Computed values

hybrid DFT (HSE06) run on sodium interstitial near the heterointerface of an amorphous Al₂O₃ film on amorphous InGa₃Zn₂O₈, 1.5 Å into the amorphous InGa3Zn2O8 from interface 2, bonded to 5 O + 1 Zn at charge +1 (remark: one site in one model; shallow levels aren't counted; includes a wider rearrangement of the stack; the defect moves or rebonds away from this site) finished: stable charge across the gap of amorphous InGa3Zn2O8 = 1 e